First-principles data

## surface obtained by adding 21.5 H atoms per nm² to bare Mo(110), recoil ejection of MoH from the surface, whole MoH group kicked away from the surface along its normal, ligands shared with neighbours included, 10 Mo-Mo, 3 Mo-H and 1 H-Mo surface bonds, Mo 1.17 Å below the topmost atom, 0.84 nm² slab cell at 0 K
r²SCAN results
mean Bader charge of the H bonded to it (before the kick): -0.30 e
mean Bader charge of the Mo bonded to it (before the kick): 0.27 e